Calculated properties

According to PET-OMAD-S+D3(BJ) (machine-learned potential), ZnCd5Be2S4Te4 [Cm] has a K_0 of 59 GPa. At the BLYP level, Zr-site Lu (Lu_Zr) in zircon-type ZrSiO4 (1 in 8) (remark: doubtful) shows a total magnetization of the cell of 0.005 μ_B and a highest spin magnetic moment among all atomic sites of 0.000 μ_B.